When a free-standing HfO2 slab (parent phase: monoclinic P21/c, orientation: (001), cation layers: 6) (surface loading of 3 H2O for every 26 Å² of each face) is calculated with PBEsol on r2SCAN+rVV10 geometries (remark: not checked against measurements), the relative energy ΔE taking the bulk m-phase (P21/c) and isolated H2O at 0 K as zero is -162.0 meV per cation.